At the DFT-r2SCAN level, tetragonal lanthanum orthovanadate (element: Li) shows a maximum strain on full Li insertion of 1.9 %, an average lithium insertion voltage of 1.26 V and a Li insertion capacity of 103 mAh/g. According to DFT-r2SCAN, LiTiVO4 in Imma (element: Li) has a maximum strain on full Li insertion of 1.9 %, an average lithium insertion voltage of 1.64 V and a Li insertion capacity of 152 mAh/g.